Calculations on the silver indium telluride(010) surface (space group Pna2₁) (13.6 Å thick layer) with DFT-HSE06 yield a surface energy of 0.2 J/m².
Calculations on ordered Ba₀.₅Sr₀.₅AgZn (space group P3̄m1) with DFT-r2SCAN yield a calculated band gap of 0.0 eV.